According to PBE+D3(BJ), ZrSe2 (P-3m1, No. 164) (-1.5% uniaxial strain along [11-20]) has a wavenumber of the lowest-lying optical phonon at the Brillouin zone centre (negative if imaginary) of 101.1 cm-1. At the DFT-LDA level, GaB5N4P2 (Cm, No. 8) (at 1 GPa) shows a theoretical VBM–CBM gap of 0.70 eV.